Calculated properties

| Crystal | Space group | System | Theory | Electron affinity [eV] | experiment |
|---|---|---|---|---|---|
| KMgBi (1 0 0) | P4/nmm | 12.2 Å thick film | r2SCAN+rVV10 | 2.9 | - |
| GaAl2Sb3 (11-20) | P3m1 | 8.7 Å thick film | HSE06 hybrid DFT | 3.9 | - |
| zinc-blende BP (1 1 0) | F-43m | 6.4 Å thick film | GGA-PBEsol | 5.2 | - |
| SnGe3Te4 (0 1 0) | Cm | 6.3 Å thick film | GGA-PBEsol | 4.3 | - |
| InSb-I (1 1 0) | - | 9.2 Å thick film | GGA-PBEsol | 3.9 | electron affinity = 4.59 eV (single crystal, (110) face, photoelectric threshold minus gap) |
| Cd3Hg2SeTe4 (1 0 0) | I-4m2 | 9.3 Å thick film | WC | 4.1 | - |
| chalcopyrite CuInSe2 (1 1 0) | - | 6.1 Å thick film | GGA-PBE | 4.3 | CuInSe2 (I-42d): electron affinity = 4.58 eV |
| beta-Si3N4 (0001) | - | 5.8 Å thick film | HSE06@PBE | 3.3 | Si3N4 (amorphous): electron affinity = 2 eV |
| alpha-ZrNBr | - | isolated sheet, 2 monolayers | HSE06@PBE | 3.9 | - |
| cubic K2SiF6 | Fm-3m | (110) surface, 11.5 Å film | PBE0@PBE | 0.8 | - |
| HfSSe | P2/m | isolated sheet, 1L nanosheet | optB88-vdW | 5.3 | - |
| polar orthorhombic HfO2 (1 0 0) | Pca2_1 | 10.4 Å thick film | GGA-PBEsol | 3.0 | HfO2 (phase not stated): electron affinity = 2.5 eV |
| Ta2O5 | Cmmm | (010) surface, 19.5 Å film | r2SCAN+rVV10 | 4.6 | Ta2O5 (phase not stated): electron affinity = 3.3 eV |
| Zn3O2S (1 0 0) | Imm2 | 6.9 Å thick film | GGA-PBE | 4.3 | - |
| SiGe (1 0 0) | Iba2 | 10.2 Å film with H-terminated surfaces | DFT-LDA | 4.1 | - |
| YAuPb | F-43m | (110) surface, 4.8 Å film | GGA-PBE | 3.1 | - |